Simulation summary

According to HSE06 ΔSCF on r2SCAN geometries, a Zn atom (with a share of the trapped electrons; neighbours O at 1.92, 1.93 and 2.03 Å; nearest metal In at 2.65 Å; 4.23 Å from the defect) at interstitial H (charge -1; as a hydroxyl; nearest metals Ga at 2.5 Å, Zn at 2.6 Å, Zn at 2.7 Å, In at 2.7 Å and Zn at 2.8 Å) in amorphous InGaZnO$_{4}$ generated with a cooling rate of 270 K/ps (remark: not checked against measurements; a learned potential made the glass; it may ionize in a larger cell; metals trap two of the electrons, and in HSE06 such forms are almost never as stable as charge +1; includes a lasting rearrangement of the glass; without the cell's charged background, about 0.2 eV higher per unit of positive charge) has a Zn 2p core-level binding energy shift relative to the Zn average in the defect-free film of -0.62 eV.